DFT results

formula & symmetry & case & theory & remark & result \\
\hline
theta-alumina & - & Ni hopping between interstitial positions, path: the lowest for long-range travel along one line, charge +2 & DFT-PBEsol & a rival form or path lies close; the supercell may bias an open shell's anisotropy; not checked against measurements & lowest eigenvalue of the saddle-point elastic dipole tensor relative to the orientation-averaged ground state (positive for lattice expansion) -9.7 eV; intermediate principal value of the saddle-point elastic dipole tensor relative to the orientation-averaged ground state (positive = expansive) 4.0 eV; maximum eigenvalue of the elastic dipole difference P_saddle − ⟨Pgs⟩, with ⟨ ⟩ the average over orientations (positive = expansive) 8.4 eV \\
reaction CO2* → CO* + O* on Ru/Si-terminated CsCl-type RuSi(110) precovered with 6.2 CO per nm² & - & 0.97 nm² cell & r²SCAN+rVV10//rev-vdW-DF2 & the same calculation in rev-vdW-DF2 missed its lab check on clean surfaces' barriers & activation barrier relative to the adsorbed reactant 0.09 eV; Ea of the reverse step, with the products adsorbed apart as the reference 1.10 eV; transition-state energy relative to that on the clean surface, both referenced to the gas phase -0.22 eV \\
amorphous gallium-zinc oxide (1:2 Ga:Zn) & - & O atom (bonded to 1 Ga and 3 Zn; 2.86 Å from the defect) at an O vacancy (charge 0; the missing O was bonded to 1 Ga and 2 Zn; nearest metals Zn at 1.6 Å, Zn at 1.6 Å, Ga at 1.6 Å, Zn at 3.3 Å and Zn at 3.4 Å) & DFT-r2SCAN & such values missed their lab check; a learned potential made the glass & NQCC C_Q for ¹⁷O -2.98 MHz; quadrupolar asymmetry parameter ηQ 0.23 \\
zinc telluride & - & substitutional Ga on the Zn site (Ga_Zn), charge +1, no free-carrier scattering, 1e20 defects/cm³ & PBEsol (partly with r²SCAN force constants) + T-matrix and Boltzmann transport & the same calculation in r2SCAN missed its lab check on dopants that give free carriers; the defect's scattering is probably a little low & average inverse relaxation time for phonon-defect scattering at 0.5 THz (force-constant change ΔK only) 0.019 ns⁻¹; average inverse relaxation time for phonon-defect scattering at 1 THz (force-constant change ΔK only) 0.44 ns⁻¹; average inverse relaxation time for phonon-defect scattering at 1.5 THz (force-constant change ΔK only) 8.0 ns⁻¹; average inverse relaxation time for phonon-defect scattering at 2 THz (force-constant change ΔK only) 7.0 ns⁻¹ \\
SiHCl3 adsorbed on bare Ta(110) & - & coverage 0.81 per nm², intact & r²SCAN+rVV10 & this method missed its lab check; at best metastable, as a reacted form is lower in r2SCAN+rVV10 & Ead (negative values indicate attraction to the surface) -0.51 eV \\
an NbOI2-type monolayer of TaOClI (Cl and I on alternate bridges, with the metals paired across Cl) & - & relaxed from a polar start & r²SCAN+rVV10 & this method missed its lab check; it has no polar well & metal off-center displacement along the metal–oxygen chain axis 0.000 Å \\
aminated m-HfO2(001) surface with bridging NH2 and bridging OH coverages of 3.8 and 3.8 nm⁻², respectively & - & N atom (bonded to 3 H, and to Hf of the surface; donating an H bond to O) of intact adsorbed NH3, coverage 0.95 per nm² & r²SCAN ΔSCF on r²SCAN+rVV10 geometries & its lab check passed, but had no case like this; the surface is metastable, as it has a lower form & BE(N 1s) relative to E_vac of the surface prior to adsorption (single-line experimental calibration) 405.03 eV \\
wurtzite GaN & P63mc & Sc on Ga's site next to a vacancy of N, charge +1, atom: Ga with 3 N at 1.92 to 1.95 Å, 2.0 Å from the defect & r²SCAN ΔSCF & such values missed their lab check, which had only other elements & Ga 2p core-level shift relative to the perfect crystal 0.58 eV; initial-state Ga 2p binding-energy shift with respect to the pristine crystal 0.97 eV; final-state term of the Ga 2p CLS (referenced to the defect-free bulk) -0.39 eV \\
HfF4(100) & - & ligand transfer F* + Zn(C2H5)2 → C2H5* + ZnF(C2H5), which hands C2H5 to a top Hf atom (originally bonded to 6 F), 1.52 nm² cell & HSE06-D3(BJ)//r²SCAN+rVV10 & not checked against measurements & adsorption energy of the unreacted molecule (negative = exothermic) -0.79 eV; net reaction energy including product desorption, relative to the separated reactants 0.87 eV; E(adsorbed products) − E(separated reactants) -1.03 eV; desorption energy of the volatile product 1.89 eV \\
beta-gallium oxide & - & H–Li complex (H_i–Li_Ga), on the Ga site with 4 O neighbours at a mean 1.84 Å, net spin 2 μB at charge +1 and 1 μB at charge 0 & DD-r²SCAN & such values missed their lab check & spectral width of the emission at T = 0 K (e⁻ capture, initial q = +1) 0.63 eV \\
cubic cadmium telluride & F-43m, No. 216 & in compression along [100], other stresses relaxed & DFT-r2SCAN & past the first instability in r2SCAN & true stress in compression at 30% strain 3.38 GPa \\
amorphous gallium-zinc oxide (1:5 Ga:Zn) & - & Zn atom (bonded to 4 O at 1.87 to 2.08 Å), defect-free, quenched sample 4 & HSE06 on r²SCAN geometries & such values missed their lab check; a learned potential made the glass & C_Q(⁶⁷Zn) -29.1 MHz \\